Na migration by the vacancy mechanism in OsAl (Pm-3m) (on Al's site, paired with a vacancy of Al) was studied in r²SCAN (remark: not checked against measurements; a lower, disordered structure isn't counted; activation energies built on it missed their lab check), where its migration barrier (in all three dimensions) equals 3.67 eV and its top of the highest hop in which the guest moves (above the lowest guest-vacancy pair) equals 3.67 eV.
Pd diffusion by exchange with a vacancy in zirconium carbide (ZrC) (Fm-3m) (occupying the C lattice site, associated with a missing C atom) was studied in RPBE on r2SCAN geometries (remark: not checked against measurements; activation energies built on it missed their lab check), where its migration barrier (in all three dimensions) equals 2.93 eV and its top of the highest hop in which the guest moves (above the lowest guest-vacancy pair) equals 1.50 eV.
Os diffusion by exchange with a vacancy in tantalum carbide (TaC) (Fm-3m) (occupying the C lattice site, associated with a missing C atom) was studied in RPBE on r2SCAN geometries (remark: not checked against measurements; activation energies built on it missed their lab check), where its migration barrier (in all three dimensions) equals 2.43 eV and its top of the highest hop in which the guest moves (above the lowest guest-vacancy pair) equals 1.21 eV.
Diffusion of interstitial Co in cubic yttria (Ia-3) (path: the lowest for long-range travel, charge +1) was studied in GGA-PBEsol (remark: not checked against measurements), where its migration barrier equals 1.11 eV and its migration volume (positive if pressure raises the barrier) equals 2.2 Å³.
Within HSE06 on r2SCAN geometries, Al diffusion by exchange with a vacancy in hafnium carbide (HfC) (Fm-3m) (occupying the C lattice site, associated with a missing C atom) (remark: not checked against measurements; a hybrid on so coarse a k-mesh is unreliable in a metal; activation energies built on it missed their lab check) is found to have a migration barrier (in all three dimensions) of 2.87 eV.
diffusion of the pair of substitutional W and a vacancy on Al sites along the (112)[1-10] symmetric tilt grain boundary in θ-CuAl2 was studied in GGA-PBEsol (remark: not checked against measurements; the defect's lowest form includes an antisite, and might come apart; a path might leave an antisite behind; may depend on the cell's width; a lower path may exist), where its migration barrier (along [1-10]) equals 2.34 eV, its migration barrier (along [11-1]) equals 2.34 eV, its migration barrier in the easiest direction minus the bulk's equals 1.16 eV and its migration barrier in the easiest direction minus the bulk's, plus the segregation energy equals -0.25 eV.
Within optB86b-vdW on r2SCAN geometries, K diffusion by exchange with a vacancy in tantalum nitride (TaN) (P-6m2) (occupying the Ta lattice site, associated with a missing Ta atom) (remark: not checked against measurements; a structure wasn't relaxed in its final electronic state; activation energies built on it missed their lab check) is found to have a migration barrier (within the (001) plane) of 3.76 eV, a upper bound on the migration barrier (in all three dimensions) of 4.13 eV and a top of the highest hop in which the guest moves (above the lowest guest-vacancy pair) of 0.27 eV.
Ga diffusion by exchange with a vacancy in Ru2Al3 (I4/mmm) (occupying the Ru lattice site, associated with a missing Ru atom) was studied in RPBE on r2SCAN geometries (remark: not checked against measurements; an upper bound; activation energies built on it missed their lab check), where its migration barrier (within the (001) plane) equals 3.09 eV, its upper bound on the migration barrier (in all three dimensions) equals 5.92 eV and its top of the highest hop in which the guest moves (above the lowest guest-vacancy pair) equals 2.11 eV.
diffusion of the pair of substitutional As and a vacancy on Si sites along the (131) twin boundary in C54 TiSi2 (with a the shortest axis and c the longest) was studied in GGA-PBEsol (remark: not checked against measurements), where its migration barrier (along [10-1]) equals 1.63 eV, its migration barrier (in the plane, perpendicular to [10-1]) equals 1.68 eV, its migration barrier in the easiest direction minus the bulk's equals 0.85 eV and its migration barrier in the easiest direction minus the bulk's, plus the segregation energy equals -0.39 eV.
Diffusion of interstitial Pt in molybdenum phosphide (MoP) (P-6m2) was studied in optB86b-vdW on r2SCAN geometries (remark: not checked against measurements), where its migration barrier (within the (001) plane) equals 1.87 eV, its migration barrier (in all three dimensions) equals 1.88 eV and its solution energy at the highest saddle (against bulk Pt) equals 7.36 eV.
Ni diffusion by exchange with a vacancy in cobalt disilicide (CoSi2) (Fm-3m) (Ni substituting for Si together with an Si vacancy as the initial state, whose lowest-energy solute-vacancy complex places Ni on an Co site) was studied in PBEsol on r2SCAN geometries (remark: not checked against measurements; an upper bound; a lower path may be missing; activation energies built on it missed their lab check), where its migration barrier (in all three dimensions) equals 1.79 eV and its top of the highest hop in which the guest moves (above the lowest guest-vacancy pair) equals 1.20 eV.
Within RPBE, diffusion of the interstitial N along the (112)[1-10] symmetric tilt grain boundary in C11b WSi2 (remark: not checked against measurements) is found to have a migration barrier (along [1-10]) of 0.95 eV, a migration barrier (along [11-1]) of 1.07 eV, a migration barrier in the easiest direction minus the bulk's of 0.13 eV and a migration barrier in the easiest direction minus the bulk's, plus the segregation energy of -1.15 eV.